Relaxed structures from a DFT study of gaseous TiCl3(dmae); name: trichloro(2-dimethylaminoethoxo)titanium

They can include metastable forms and fragments. An ion may have rearranged or come apart. Learned potentials proposed many of the starting structures.

The neutral form of TiCl3(dmae) (4 C, 3 Cl, 10 H, 1 N, 1 O and 1 Ti atoms, singlet), relaxed in ωB97X-D3(BJ):
20
pbc="F F F"
Ti 0.956 -1.697 0.452
Cl -0.488 -2.856 -0.756
Cl 1.928 -3.323 1.585
Cl 2.78 -1.017 -0.645
O 0.18 -0.878 1.831
C -0.844 0.096 1.81
C -1.24 0.32 0.355
N -0.009 0.264 -0.454
C 0.846 1.432 -0.162
C -0.316 0.242 -1.892
H -1.702 -0.263 2.4
H -0.468 1.017 2.286
H -1.772 1.28 0.217
H -1.896 -0.495 0.018
H 1.7 1.435 -0.847
H 0.271 2.367 -0.289
H 1.236 1.381 0.863
H -0.766 1.2 -2.21
H 0.615 0.076 -2.451
H -1.01 -0.578 -2.111

The cation of TiCl3(dmae) (4 C, 3 Cl, 10 H, 1 N, 1 O and 1 Ti atoms, charge +1, doublet), relaxed in ωB97X-D3(BJ):
20
pbc="F F F"
Ti 0.836 -2.374 1.128
Cl 1.399 -3.3 2.984
Cl 2.542 -1.386 0.18
Cl -0.071 -3.748 -0.284
O -0.289 -1.05 1.396
C -0.564 0.302 1.606
C -1.207 0.91 0.344
N -0.291 0.845 -0.778
C 0.824 1.757 -0.869
C -0.461 -0.174 -1.786
H -1.284 0.414 2.433
H 0.36 0.843 1.871
H -1.45 1.967 0.537
H -2.119 0.355 0.085
H 0.877 2.159 -1.894
H 0.722 2.568 -0.138
H 1.751 1.185 -0.681
H -1.264 0.154 -2.474
H 0.471 -0.315 -2.347
H -0.783 -1.113 -1.311

The anion of TiCl3(dmae) (4 C, 3 Cl, 10 H, 1 N, 1 O and 1 Ti atoms, charge -1, doublet), relaxed in ωB97X-D3(BJ):
20
pbc="F F F"
Ti 0.986 -1.674 0.455
Cl -0.619 -2.914 -0.747
Cl 2.086 -3.378 1.641
Cl 2.813 -1.082 -0.92
O 0.122 -0.875 1.908
C -0.872 0.095 1.821
C -1.239 0.324 0.353
N -0.008 0.296 -0.448
C 0.854 1.441 -0.14
C -0.302 0.26 -1.881
H -1.78 -0.22 2.373
H -0.531 1.041 2.291
H -1.792 1.277 0.211
H -1.867 -0.507 0.001
H 1.746 1.396 -0.777
H 0.319 2.397 -0.311
H 1.186 1.395 0.906
H -0.812 1.19 -2.207
H 0.642 0.147 -2.432
H -0.935 -0.61 -2.097

The neutral form of TiCl2(dmae) (4 C, 2 Cl, 10 H, 1 N, 1 O and 1 Ti atoms, doublet), relaxed in ωB97X-D3(BJ):
19
pbc="F F F"
Ti 0.379 -0.788 1.783
Cl 1.3 0.813 3.111
Cl -1.643 -1.609 2.455
O 1.249 -1.763 0.513
C 0.918 -1.633 -0.851
C -0.318 -0.737 -0.961
N -0.195 0.364 0.027
C 0.88 1.306 -0.338
C -1.471 1.085 0.184
H 0.701 -2.62 -1.294
H 1.776 -1.207 -1.401
H -1.212 -1.314 -0.682
H -0.462 -0.338 -1.982
H 1.848 0.788 -0.355
H 0.685 1.752 -1.33
H 0.934 2.097 0.42
H -1.365 1.829 0.987
H -1.746 1.6 -0.753
H -2.259 0.376 0.466

The cation of TiCl2(dmae) (4 C, 2 Cl, 10 H, 1 N, 1 O and 1 Ti atoms, charge +1, singlet), relaxed in ωB97X-D3(BJ):
19
pbc="F F F"
Ti 0.339 -0.696 1.732
Cl 1.518 0.529 3.055
Cl -1.482 -1.578 2.472
O 1.197 -1.677 0.582
C 0.907 -1.632 -0.823
C -0.328 -0.743 -0.974
N -0.229 0.369 0.028
C 0.866 1.322 -0.319
C -1.519 1.1 0.152
H 0.714 -2.651 -1.188
H 1.794 -1.236 -1.339
H -1.235 -1.315 -0.729
H -0.439 -0.334 -1.991
H 1.84 0.817 -0.293
H 0.69 1.728 -1.328
H 0.873 2.142 0.409
H -1.444 1.832 0.969
H -1.735 1.632 -0.787
H -2.326 0.391 0.37

The anion of TiCl2(dmae) (4 C, 2 Cl, 10 H, 1 N, 1 O and 1 Ti atoms, charge -1, triplet), relaxed in ωB97X-D3(BJ):
19
pbc="F F F"
Ti 0.365 -0.821 1.873
Cl 1.599 0.861 3.116
Cl -1.838 -1.561 2.579
O 1.243 -1.917 0.468
C 0.946 -1.629 -0.851
C -0.297 -0.733 -0.956
N -0.217 0.372 0.012
C 0.853 1.315 -0.314
C -1.495 1.065 0.144
H 0.733 -2.548 -1.444
H 1.8 -1.135 -1.373
H -1.184 -1.326 -0.681
H -0.44 -0.348 -1.991
H 1.82 0.797 -0.316
H 0.687 1.787 -1.306
H 0.899 2.089 0.464
H -1.41 1.832 0.928
H -1.797 1.552 -0.808
H -2.266 0.347 0.456
